Calculated properties

rock-salt magnesium sulfide (Fm-3m) by DFT-r2SCAN -> strongest Raman line efficiency 0 ×10⁻⁹ per cm per sr, total Raman efficiency 0 ×10⁻⁹ per cm per sr, mean electronic permittivity 4.90 [lab value: electronic permittivity 5.11 (rock-salt)]
L12 Ni3Cu by DFT-r2SCAN -> strongest Raman line efficiency 0 ×10⁻⁹ per cm per sr, total Raman efficiency 0 ×10⁻⁹ per cm per sr